Calculated properties

MoNi14Rh (#38) by r2SCAN => magnetic moment 0.56 μB per atom